First-principles data

| formula | space group | case | method | remark | result |
|---|---|---|---|---|---|
| LaInPo2 | Amm2 | neutral In-on-La antisite, 24-atom cell, from the pure elements | DFT (PBEsol) | - | E_form 3.59 eV |
| CsTiSeS2(110) surface | P-1, triclinic | 10.3 Å thick film | HSE06 hybrid DFT | - | calculated energy band gap 1.08 eV |
| CuAuO2(10-10) surface | P6_3/mmc, hexagonal | 5.2 Å thick film | optPBE-vdW | - | electron work function 6.11 eV |
| NiAuSn2 | Pmmn | (100) surface, 7.7 Å film | SCAN+rVV10 | doubtful: it includes the strain energy of another functional's geometry | E_surf 0.88 J m⁻² |
| Sc3C | R-3m | neutral C vacancy, 36-atom cell | vdW-DF2 | - | DOS within ~0.4 eV of E_F 1.303 states/eV per atom |
| In2Ga6AsPBi6 | Imm2, orthorhombic | - | HSE12s | - | calculated energy band gap 0.00 eV |
| BaZrSiO5 | C2/c, monoclinic | - | HSE06 hybrid DFT | - | calculated widest band gap in the vicinity of the Fermi level 5.672 eV; calculated energy gap between occupied and unoccupied states 5.672 eV |
| BaCoGe(101) surface | P4/nmm, tetragonal | 14.8 Å thick film | DFT (PBEsol) | - | mean NN distance 2.569 Å; film thickness t from the outermost nuclear positions 13.70 Å; minimum interatomic distance 2.257 Å |
| YWN3 | C2/m | (010) surface, 3.6 Å film | HSE12s | doubtful: it includes the strain energy of another functional's geometry | E_surf 1.13 J m⁻² |
| Ba3CaAg4Se2Te2F4 | I4mm, tetragonal | - | DFT (PBEsol) | - | mean atomic volume 22.0 Å3/atom |
| InGaAs2 | R-3m | (11-20) surface, 7.7 Å film | r2SCAN+SOC | - | electron work function 4.84 eV |
| G-phase MnAl12 | - | Ga_{Al}, 1 out of 24 | r2SCAN meta-GGA | - | energy of substitution 0.10 eV |